NiCoO2 (R-3m) | DFT (LDA) (remark: doubtful) | electronic density of states near the Fermi level (within about 0.2 eV): 0.457 states/eV per atom
BeCd2ZnSe4 (beryllium cadmium zinc selenide) (Pm) | DFT-PBE | average Be-site bond length (4 nearest neighbors): 2.341 angstrom